{"formula": "NiCr2O7", "sg": "P-1", "case": "temperature: 300", "xc": "r2SCAN+U", "remark": "without scattering by spins", "lattice thermal conductivity in its best direction at 300 K by the Boltzmann equation in r2SCAN+U [W/(m K)]": 1.99, "mean lattice thermal conductivity with one isotope of each element at 300 K by the Boltzmann equation in r2SCAN+U [W/(m K)]": 1.76, "lattice thermal conductivity along a at 300 K by the Boltzmann equation in r2SCAN+U [W/(m K)]": 1.82, "lattice thermal conductivity along b at 300 K by the Boltzmann equation in r2SCAN+U [W/(m K)]": 1.88, "lattice thermal conductivity along c at 300 K by the Boltzmann equation in r2SCAN+U [W/(m K)]": 1.64}
{"formula": "CuK₂O₂", "sg": "Immm", "case": "temperature: 300", "xc": "r2SCAN+U", "remark": "without scattering by spins", "lattice thermal conductivity in its best direction at 300 K by the Boltzmann equation in r2SCAN+U [W/(m K)]": 9.90, "mean lattice thermal conductivity with one isotope of each element at 300 K by the Boltzmann equation in r2SCAN+U [W/(m K)]": 5.02, "lattice thermal conductivity along a at 300 K by the Boltzmann equation in r2SCAN+U [W/(m K)]": 1.78, "lattice thermal conductivity along b at 300 K by the Boltzmann equation in r2SCAN+U [W/(m K)]": 3.30, "lattice thermal conductivity along c at 300 K by the Boltzmann equation in r2SCAN+U [W/(m K)]": 9.90}
{"formula": "CuO₃Se", "sg": "Pbca", "case": "temperature: 300", "xc": "r2SCAN+U", "remark": "without scattering by spins", "lattice thermal conductivity in its best direction at 300 K by the Boltzmann equation in r2SCAN+U [W/(m K)]": 5.97, "mean lattice thermal conductivity with one isotope of each element at 300 K by the Boltzmann equation in r2SCAN+U [W/(m K)]": 4.17, "lattice thermal conductivity along a at 300 K by the Boltzmann equation in r2SCAN+U [W/(m K)]": 1.83, "lattice thermal conductivity along b at 300 K by the Boltzmann equation in r2SCAN+U [W/(m K)]": 5.97, "lattice thermal conductivity along c at 300 K by the Boltzmann equation in r2SCAN+U [W/(m K)]": 4.55}
{"formula": "CuKO₂", "sg": "Cmcm", "case": "temperature: 300", "xc": "r2SCAN+U", "lattice thermal conductivity in its best direction at 300 K by the Boltzmann equation in r2SCAN+U [W/(m K)]": 13.34, "mean lattice thermal conductivity with one isotope of each element at 300 K by the Boltzmann equation in r2SCAN+U [W/(m K)]": 6.31, "share of the heat-carrying phonons' scattering that is by four-phonon collisions at 300 K by the Boltzmann equation in r2SCAN+U [%]": 15.7, "free path beyond which half of the heat is carried at 300 K by the Boltzmann equation in r2SCAN+U [nm]": 8.1, "lattice thermal conductivity along a at 300 K by the Boltzmann equation in r2SCAN+U [W/(m K)]": 2.04, "lattice thermal conductivity along b at 300 K by the Boltzmann equation in r2SCAN+U [W/(m K)]": 3.27}
{"formula": "CaCu₂O₄", "sg": "I4₁/a", "case": "temperature: 300, grain: 50", "xc": "r2SCAN+U", "lattice thermal conductivity in its best direction at 300 K by the Boltzmann equation in r2SCAN+U [W/(m K)]": 19.91, "mean lattice thermal conductivity with one isotope of each element at 300 K by the Boltzmann equation in r2SCAN+U [W/(m K)]": 16.81, "share of the heat-carrying phonons' scattering that is by four-phonon collisions at 300 K by the Boltzmann equation in r2SCAN+U [%]": 3.5, "free path beyond which half of the heat is carried at 300 K by the Boltzmann equation in r2SCAN+U [nm]": 58.7, "lattice thermal conductivity along a at 300 K by the Boltzmann equation in r2SCAN+U [W/(m K)]": 14.96, "lattice thermal conductivity along b at 300 K by the Boltzmann equation in r2SCAN+U [W/(m K)]": 14.96}
{"formula": "HfO₄V", "sg": "Pca2₁", "case": "temperature: 300", "xc": "r2SCAN+U", "remark": "without scattering by spins", "lattice thermal conductivity in its best direction at 300 K by the Boltzmann equation in r2SCAN+U [W/(m K)]": 3.33, "mean lattice thermal conductivity with one isotope of each element at 300 K by the Boltzmann equation in r2SCAN+U [W/(m K)]": 2.92, "lattice thermal conductivity along a at 300 K by the Boltzmann equation in r2SCAN+U [W/(m K)]": 2.50, "lattice thermal conductivity along b at 300 K by the Boltzmann equation in r2SCAN+U [W/(m K)]": 3.33, "lattice thermal conductivity along c at 300 K by the Boltzmann equation in r2SCAN+U [W/(m K)]": 2.89}
{"formula": "GaKO₇V₂", "sg": "P2₁/c", "case": "temperature: 300", "xc": "r2SCAN+U", "lattice thermal conductivity in its best direction at 300 K by the Boltzmann equation in r2SCAN+U [W/(m K)]": 1.49, "mean lattice thermal conductivity with one isotope of each element at 300 K by the Boltzmann equation in r2SCAN+U [W/(m K)]": 1.16, "share of the heat-carrying phonons' scattering that is by four-phonon collisions at 300 K by the Boltzmann equation in r2SCAN+U [%]": 25.5, "free path beyond which half of the heat is carried at 300 K by the Boltzmann equation in r2SCAN+U [nm]": 1.0, "lattice thermal conductivity along a at 300 K by the Boltzmann equation in r2SCAN+U [W/(m K)]": 0.99, "lattice thermal conductivity along b at 300 K by the Boltzmann equation in r2SCAN+U [W/(m K)]": 1.02}
{"formula": "Ag₂BiNi₂O₁₂V₃", "sg": "I4₁/acd", "case": "temperature: 300", "xc": "r2SCAN+U", "remark": "without scattering by spins", "lattice thermal conductivity in its best direction at 300 K by the Boltzmann equation in r2SCAN+U [W/(m K)]": 1.07, "mean lattice thermal conductivity with one isotope of each element at 300 K by the Boltzmann equation in r2SCAN+U [W/(m K)]": 1.06, "lattice thermal conductivity along a at 300 K by the Boltzmann equation in r2SCAN+U [W/(m K)]": 1.07, "lattice thermal conductivity along b at 300 K by the Boltzmann equation in r2SCAN+U [W/(m K)]": 1.07, "lattice thermal conductivity along c at 300 K by the Boltzmann equation in r2SCAN+U [W/(m K)]": 1.05}